Calculated properties

orthorhombic Ce1 Ni1 Si4 [Cmcm, no. 63] was studied in OFR2, where its calculated bandgap equals 0.0 eV.